Q: What does r2SCAN+rVV10 give for tetragonal (P42/nmc) HfO2 with Y on 6.25% of the cation sites and W on 3.12% of the cation sites (stress-free, one quasi-random Hf29Y2WO64 cell) (remark: the tetragonal cell is distorted, and is tetragonal only on average)?
A: The ⟨Z*⟩ of Y is 3.99 e, the ⟨Z*⟩ of Hf is 5.27 e, the ⟨Z*⟩ of W is 6.22 e and the ⟨Z*⟩ of O is -2.61 e.